Q: What does r2SCAN+SOC give for monoclinic Al₇Cu₅Zr in C2, #5?
A: The density of states N(E) averaged over approximately E_F ± 0.4 eV is 0.244 states/eV per atom.